Simulation summary

NbSi$_{4}$V in P2, no. 3 by r²SCAN -> mean atoms-in-molecules (AIM) charge on Nb 0.86 e, mean atoms-in-molecules (AIM) charge on V 0.92 e, mean atoms-in-molecules (AIM) charge on Si -0.45 e
AgAuBa$_{2}$Bi$_{2}$ in P$\bar{6}$m2, no. 187 by r²SCAN+rVV10 -> mean atoms-in-molecules (AIM) charge on Ba 1.33 e, mean atoms-in-molecules (AIM) charge on Ag -0.37 e, mean atoms-in-molecules (AIM) charge on Au -0.81 e, mean atoms-in-molecules (AIM) charge on Bi -0.74 e
C$_{17}$H$_{11}$Cl$_{2}$N$_{3}$Zn in P$\bar{1}$, no. 2 by r²SCAN+rVV10 -> mean atoms-in-molecules (AIM) charge on Zn 1.19 e, mean atoms-in-molecules (AIM) charge on C 0.18 e, mean atoms-in-molecules (AIM) charge on N -1.32 e, mean atoms-in-molecules (AIM) charge on H 0.10 e, mean atoms-in-molecules (AIM) charge on Cl -0.68 e
rhombohedral FOTb by r²SCAN -> mean atoms-in-molecules (AIM) charge on Tb 2.25 e, mean atoms-in-molecules (AIM) charge on O -1.41 e, mean atoms-in-molecules (AIM) charge on F -0.84 e
Cl$_{6}$NaYZn in P$\bar{3}$1c, no. 163 by r²SCAN+rVV10 -> mean atoms-in-molecules (AIM) charge on Na 0.89 e, mean atoms-in-molecules (AIM) charge on Y 2.19 e, mean atoms-in-molecules (AIM) charge on Zn 1.24 e, mean atoms-in-molecules (AIM) charge on Cl -0.72 e
F$_{8}$KPbRb$_{2}$ in P2/m, no. 10 by r²SCAN -> mean atoms-in-molecules (AIM) charge on Rb 0.92 e, mean atoms-in-molecules (AIM) charge on K 0.91 e, mean atoms-in-molecules (AIM) charge on Pb 2.49 e, mean atoms-in-molecules (AIM) charge on F -0.66 e
AgScTa in P4/nmm, no. 129 by r²SCAN -> mean atoms-in-molecules (AIM) charge on Sc 1.47 e, mean atoms-in-molecules (AIM) charge on Ta -0.55 e, mean atoms-in-molecules (AIM) charge on Ag -0.92 e
Ca$_{3}$In$_{7}$Ir$_{4}$ in C2/m, no. 12 by r²SCAN -> mean atoms-in-molecules (AIM) charge on Ca 1.41 e, mean atoms-in-molecules (AIM) charge on Ir -1.52 e, mean atoms-in-molecules (AIM) charge on In 0.26 e
Rb2NbOCl5 in I4mm by r²SCAN+rVV10 -> mean atoms-in-molecules (AIM) charge on Rb 0.89 e, mean atoms-in-molecules (AIM) charge on Nb 2.53 e, mean atoms-in-molecules (AIM) charge on O -0.94 e, mean atoms-in-molecules (AIM) charge on Cl -0.67 e
Ag$_{3}$AlSe$_{3}$ in P2$_{1}$/c, no. 14 by r²SCAN+rVV10 -> mean atoms-in-molecules (AIM) charge on Ag 0.29 e, mean atoms-in-molecules (AIM) charge on Al 2.21 e, mean atoms-in-molecules (AIM) charge on Se -1.03 e
Ba3Pb2(BO3)3Br in C2221 by r²SCAN -> mean atoms-in-molecules (AIM) charge on Ba 1.63 e, mean atoms-in-molecules (AIM) charge on Pb 1.35 e, mean atoms-in-molecules (AIM) charge on B 2.39 e, mean atoms-in-molecules (AIM) charge on O -1.56 e, mean atoms-in-molecules (AIM) charge on Br -0.75 e
Sc4GeTe4 in C2/m by r²SCAN+rVV10 -> mean atoms-in-molecules (AIM) charge on Sc 1.64 e, mean atoms-in-molecules (AIM) charge on Ge -1.90 e, mean atoms-in-molecules (AIM) charge on Te -1.17 e
BaMg$_{2}$N$_{2}$ in I4/mmm, no. 139 by r²SCAN -> mean atoms-in-molecules (AIM) charge on Ba 1.37 e, mean atoms-in-molecules (AIM) charge on Mg 1.64 e, mean atoms-in-molecules (AIM) charge on N -2.33 e
B$_{2}$FeLi$_{2}$MnO$_{6}$ in Cc, no. 9 by r²SCAN+U -> mean atoms-in-molecules (AIM) charge on Li 0.90 e, mean atoms-in-molecules (AIM) charge on Mn 1.52 e, mean atoms-in-molecules (AIM) charge on Fe 1.46 e, mean atoms-in-molecules (AIM) charge on B 2.41 e, mean atoms-in-molecules (AIM) charge on O -1.60 e
GaTa$_{3}$ in I$\bar{4}$, no. 82 by r²SCAN -> mean atoms-in-molecules (AIM) charge on Ta 0.43 e, mean atoms-in-molecules (AIM) charge on Ga -1.30 e
LaCoSi2 in Cmcm by r²SCAN -> mean atoms-in-molecules (AIM) charge on La 1.48 e, mean atoms-in-molecules (AIM) charge on Co -0.67 e, mean atoms-in-molecules (AIM) charge on Si -0.41 e